Compound & Case & Theory & Remark & log₁₀ of the upper-bound high-pressure-limit rate coefficient in s⁻¹ at 200 °C & log₁₀ of the upper-bound high-pressure-limit rate coefficient in s⁻¹ at 300 °C & log₁₀ of the upper-bound high-pressure-limit rate coefficient in s⁻¹ at 400 °C \\
\hline
gas-phase reaction W(CO)5(CNMe) → W(CO)5 + CNMe & CNMe: methyl isocyanide & a collision-limit estimate on PBE0-D3(BJ) & not checked against measurements & -6.3 & -2.0 & 0.9 \\